Simulation summary

## Y6BiAs2S3 (space group P-1, No. 2)
vdW-DF3-opt1 results
mean density of states in a window of roughly ±0.4 eV centred on EF: 0.353 states/eV per atom

## AgAlSiO4 (space group I-4, No. 82)
DSH results
theoretical width of the largest electronic gap close to EF: 6.221 eV
theoretical highest occupied to lowest unoccupied eigenvalue gap: 6.221 eV

## Sc5AuAl4 (110) surface (space group P4/mmm, No. 123), t_film = 9.5 Å
DFT (PBEsol) results
WF: 3.64 eV

## Mg2TaN3 (space group C2/c, No. 15), Se(N) center (next to 3 Mg and 2 Ta), 1-in-24 replacement
hybrid DFT (HSE06) results
theoretical width of the largest electronic gap close to EF: 2.477 eV
theoretical highest occupied to lowest unoccupied eigenvalue gap: 0.000 eV